[r2SCAN meta-GGA] NbVN2 (P-6m2), Sn_{Nb} center (site 2 of 2), substituted fraction x = 1/12: substitution energy = 5.83 eV